Calculated properties

According to HSE06-D3(BJ)//r²SCAN+rVV10, the reaction B(C2H5)3(g) + NH2* → NH(B(C2H5)2)* + C2H6(g) (exchange with a surface group; the two bonds swap partners) at a surface Ga atom on GaN(0001) with H background coverage around the reaction site (H on three top atoms in four, a neighbouring Ga bears H, 1.05 nm² cell) (remark: not checked against measurements; the surface rearranged as it relaxed) has an adsorption energy before reaction (negative if bound) of -1.30 eV, a reaction energy (from the separated reactants to the separated products) of -1.06 eV, a reaction energy (from the separated reactants to the adsorbed products, before desorption) of -1.65 eV and a desorption energy of the gaseous product of 0.59 eV.

At the binary-encounter-Bethe (BEB) theory on G0W0 levels//ωB97X-D3(BJ) level, gaseous ScCl3(OH2) (name: aquatrichloroscandium) (remark: not checked against measurements) shows a peak total electron-impact ionization cross section of 16.4 Å² and an electron energy at the peak of the ionization cross section of 70 eV.

According to hybrid DFT (HSE06), interstitial H in amorphous In-W oxide (In:W = 5:1) (165-atom sample no. 1, Fermi level at the conduction band minimum, against ½H2) (remark: a learned potential made the glass; not checked against measurements; includes a lasting rearrangement of the glass) has a formation energy at the most stable site (charge -1, as a hydroxyl beside two trapped electrons) of -0.56 eV.

According to hybrid DFT (HSE06), an O atom (bonded to 1 H at 0.97 Å and 2 In at 2.11 to 2.20 Å; bonded to the added H; 3.0 Å into the amorphous In2O3 from the interface) at an In vacancy with added 3 H (charge 0; 3.4 Å into the amorphous In2O3 from the interface) in a stack of amorphous HfO2/amorphous In2O3 heterostructure (remark: one small model of the interface; includes a wider rearrangement of the stack) has an intrinsic-atomic-orbital (IAO) charge of O (ground state) of -0.78 e.